Compound; Space group; System; Method; Remark; Result
amorphous Al2SiO5; -; reaction Si-O + H2O → Si-OH + H-O of one molecule with one Si-O bond, at one 1.57 Å bond picked for a low transition state, with the attacked Si bonded to 4 O, and the leaving O to 1 Si and 1 Al at an angle of 147° to the bond; rev-vdW-DF2 on r2SCAN+rVV10 geometries; "barely checked against measurements; a learned potential made the glass; other bonds change too; probably about 0.2 eV too low, to judge by coupled cluster on molecules; the search is unsure in glasses with a metal; includes the molecule's move from another atom, where it may react more easily; the attacked bond doesn't fully break"; energy barrier relative to the most stable pre-reaction complex at the bond 0.62 eV
the reaction SiH3OH* → SiH2OH* + H* on Ru(0001); -; -; RPBE//rev-vdW-DF2; "it probably has a faster way to split; no saddle was found on the path; a reactant or product has no intact minimum"; apparent barrier along the proposed path, referenced to the gas-phase reactant -1.80 eV
substitutional La on the Hf site in the TiN(001)/m-HfO2(010)/TiN(001) MIM stack, O-rich by 7.5 per nm²; -; N = 9.4×10¹³ cm⁻², m-HfO2 site coordinated to 7 O, 3.0 Å from the electrode's outermost plane at interface 1; LAK; "one site in one model; includes another atom's leaving its site"; "number of electrons transferred from the defect to the electrode (Bader) -0.65; q_B(La), the net Bader charge 2.19 e"
the reaction Al(CH3CH(CH2)CH3)2I* → Al(CH3CH(CH2)CH3)I* + CH3CH(CH2)CH3* on Al/Sc-terminated Al3Sc(111); -; -; optB88-vdW//rev-vdW-DF2; the same calculation in rev-vdW-DF2 missed its lab check; energy of the activated complex relative to the reactant in the gas phase -1.42 eV
a-InGaZnO (In:Ga:Zn = 10:1:1); -; "In atom (bonded to 5 O and 1 H; to 6 O without the defect; 2.06 Å from the defect) at an O vacancy holding one H (charge +1; as H on metal; the missing O was bonded to 3 In; nearest metals In at 1.8 Å, In at 2.2 Å, In at 2.3 Å, In at 3.2 Å and In at 3.6 Å)"; DFT-r2SCAN; "not checked against measurements; a learned potential made the glass; without the cell's charged background, about 0.2 eV higher per unit of positive charge; with the core hole its sign may differ"; "initial-state In 1s core-level binding energy shift relative to the In average in the defect-free film 0.51 eV; initial-state indium 1s core-electron binding energy minus that of the same atom without the defect 0.57 eV"
O(2×1)/Mo(110) with threefold-hollow adsorption at θ_O = 0.5; -; Hf atom (bonded to 4 O, and to 2 O of the surface) of intact adsorbed Hf(OMe)4, 0.89 nm⁻² coverage; PBEsol ΔSCF on r2SCAN+rVV10 geometries; "its lab check passed, but had no case like this; its calibration, in a metal, may not carry over; less sure for a transition metal in a compound"; Fermi-referenced Hf 4f7/2 XPS binding energy calibrated to a single measured peak 15.91 eV
free-standing (001)-oriented anatase TiO2 film (I41/amd, 6 cation layers thick); -; +2% equibiaxial strain, adsorbate-free; r2SCAN+rVV10; not checked against measurements; "average metal–oxygen bond distance for surface O bonded to 2 cations 1.99 Å; average net atomic charge (Bader) of surface oxygen with 2 cation neighbors -1.08 e; average metal–oxygen bond distance for surface O bonded to 3 cations 1.96 Å; average net atomic charge (Bader) of surface oxygen with 3 cation neighbors -1.19 e"
Gd-Ta co-doped m-HfO2 (P21/c), 3.12 cat% Gd and 3.12 cat% Ta; -; zero pressure, one Hf30GdTaO64 SQS; DFT-PBEsol; "not checked against measurements; 4f levels left out"; calculated E_g (counting any defect levels) 3.62 eV
gas-phase reaction BaH2 → BaH + H; -; -; PBE0-D3(BJ); -; "Ba-H internuclear distance to the outgoing ligand in the undissociated reactant 2.258 Å; overall Wiberg-Mayer bond order between the leaving ligand and the rest of the complex 0.53; relaxed force constant of the bond that breaks 75 N/m; sum of Bader atomic charges over the leaving ligand in the reactant -0.72 e; D_e (frozen fragment geometries) 235 kJ/mol"
gaseous CoF2Cl⁺; -; sextet, cation of: chlorodifluorocobalt; ωB97X-D3(BJ); a ground state's spin is unsure; ZPVE 0.135 eV
the gas-phase dissociation MgCl(NMe2) → MgCl + NMe2; -; -; PBE0-D3(BJ)//ωB97X-D3(BJ); not checked against measurements; BDE at 0 K 2.62 eV
charge-compensated La/Y co-doped polar orthorhombic HfO2 (Pca2_1) with La on 6.25% and Y on 6.25% of cation sites and vacancies on 3.12% of O sites; -; zero pressure, one Hf28La2Y2O62 SQS; DFT-r2SCAN; -; "mean static dielectric constant at fixed strain 23.5; static dielectric constant along the long a axis at fixed strain 20.2; clamped static relative permittivity along b 23.9; static dielectric tensor component ε_33 at fixed strain, with 3 along the polar axis c 26.4"
hydroxylated (-111) face of monoclinic-phase HfO2 bearing 2.3 terminal and 2.3 bridging OH groups per square nanometer; -; "Hf atom (in Br3Hf; bonded to 3 Br, and to 3 O of the surface) of reacted HfBr4 (split into Br3Hf (on Hf and O) and Br (on Hf)), 0.76 nm⁻² coverage"; r2SCAN on r2SCAN+rVV10 geometries; other products may be lower; "Bader charge on Hf in the ground state 2.44 e; QTAIM charge of Hf in the presence of the core hole, including the hole's charge 2.43 e; Bader electron gain ΔN of the adsorbate in response to core ionization (overestimates the transferred charge) 0.42"
rhodium; No. 225; step edge parallel to [010] between (100) terraces, unreconstructed, monatomic step, from vicinal (701), terrace width 13.2 Å; RPBE on rescaled PBEsol geometries; such dipoles came out smaller than the few measured ones; step dipole moment per repeat unit (positive when it reduces the work function) 0.223 D
nickel monosilicide; No. 62; substrate-free layer, 0.84 nm thick, parallel to the (001) plane, 12-atomic-layer slab, both surfaces Si-terminated, unrelaxed spacing of 0.59 Å to the subsurface Ni layer, ordered F adlayer (5.9 atoms/nm²) on the top surface, T = 300 K, transport along [010]; RPBE on rescaled r2SCAN geometries; not checked against measurements; "width-normalised ballistic conductance for a chemical potential shift of -0.2 eV 6.05 G₀/nm; width-normalised ballistic conductance for a chemical potential shift of -0.1 eV 6.30 G₀/nm; width-normalised ballistic conductance for a chemical potential shift of +0.1 eV 6.15 G₀/nm; width-normalised ballistic conductance for a chemical potential shift of +0.2 eV 6.43 G₀/nm"
layered hexagonal GaN doped with 8.33 cat% Lu, held flat; -; pinned to the wurtzite polymorph's (0001) surface mesh, biaxial in-plane strain of 0%, cation disorder from a single Ga44Lu4N48 SQS; r2SCAN+rVV10; not checked against measurements; relative energy with respect to the wurtzite film 514.9 meV per formula unit